At the HSE06 ΔSCF on r2SCAN+rVV10 geometries level, a Ru atom (in C5H5Ru; bonded to 5 C, and to 3 Si of the surface) of the adsorbed product of the step Si-H* + RuCp2 → Si-Ru(C5H5)* + CpH on dimerized Si(100) (2×1) with a monolayer of H, one on each dimer atom (adsorbed at an areal density of 0.85/nm²) (remark: not checked against measurements; the product may have lower forms; less sure, as electrons probably drifted into a level that the hole pulls down; less sure for a transition metal in a compound) shows a core-level Ru 3d5/2 binding-energy shift (relative to Ru bonded to 10 C in gaseous RuCp2) of -0.92 eV.